HSE06 predicts that the (010) surface of TaRh2 (Cmcm) (11.9 Å film) has an electronic density of states near the Fermi level (within about 0.2 eV) of 0.511 states/eV per atom.
AM05 predicts that a (101)-oriented surface of W2B (I4/mcm, tetragonal) (5.4 Å thick) (remark: doubtful: it includes the strain energy of another functional's geometry) has a surface energy σ of 3.9 J m⁻².
HSE12 predicts that a (100)-oriented surface of W8Nb (I4/mmm, tetragonal) (14.3 Å thick) (remark: doubtful: it includes the strain energy of another functional's geometry) has a surface energy σ of 4.7 J m⁻².
PBEsol gives a (010)-oriented slab of CdPt2Ca2 (ca. 9 Å thick, outermost platinum exchanged for palladium) an E_vac − EF of 3.4 eV.
optB88-vdW gives a 2D sheet of MoWS3Se (Pmc21, orthorhombic) (3-layer) (remark: doubtful) a conduction band minimum below the vacuum level of 5.1 eV.
PBEsol gives a (10-10)-oriented surface of Mo3BaSe3 (P63/m, hexagonal) (7.7 Å thick) an electronic density of states near the Fermi level (within about 0.2 eV) of 0.357 states/eV per atom.
r²SCAN predicts that a neutral H interstitial in Ga4Al4P7As (P1) (32-atom cell) has a maximum atomic displacement in the host lattice of 0.467 Å.
HSE12s predicts that a (100)-oriented surface of Ni8PtCo4 (C2/m, monoclinic) (3.9 Å thick) has an electronic density of states near the Fermi level (within about 0.2 eV) of 0.194 states/eV per atom and a spin polarisation in the vicinity of the Fermi level of 30.39 %.
r2SCAN+SOC predicts that a (110)-oriented surface of In4AgLa5 (P4/mmm, tetragonal) (5.2 Å thick) has an E_vac − EF of 2.7 eV.
r²SCAN gives manganese at the palladium position in L12 Pd3Fe (1/24 substitution) a substitution energy of -0.4 eV.
MS-B86bl gives a neutral zinc vacancy defect (next to 3 S and 1 Se) in Zn2CdS2Se (R3m, rhombohedral) (simulation box of 24 atoms) (remark: doubtful: the cell isn't fully relaxed) a calculated widest band gap in the vicinity of the Fermi level of 1.607 eV and a calculated E_gap (HOMO-LUMO) of 0.000 eV.
PBEsol gives a neutral yttrium vacancy defect (next to 3 Te) in Au2Y7Te2 (Imm2, orthorhombic) (relative to the pure elements, supercell of 33 atoms) an E_f of 2.2 eV.
MS0 predicts that neutral copper at an interstitial site in Zn2MgSe3 (I-4m2, tetragonal) (relative to the pure elements, supercell of 30 atoms) (remark: doubtful: it includes the strain energy of another functional's geometry) has an E_f of 2.7 eV.
PBEsol predicts that a neutral hafnium vacancy defect (site 1 of 2) in ZrHf3O8 (I-42m, tetragonal) (simulation box of 24 atoms) has a net μ_spin per cell of 4 Bohr magnetons and a maximum spin magnetic moment on a single atom of 0.601 Bohr magnetons.
LDA predicts that molybdenum at the tungsten position (3-fold site) in WHfN2 (P-6, hexagonal) (dopant: Mo, 16.7%) has an electronic density of states near the Fermi level (within about 0.4 eV) of 0.167 states/eV per atom.
LDA predicts that a neutral tellurium vacancy defect (site 1 of 2) in Y8SiBi3Te4 (R-3m, rhombohedral) (relative to the pure elements, supercell of 32 atoms) (remark: doubtful: it includes the strain energy of another functional's geometry) has an E_f of 4.2 eV.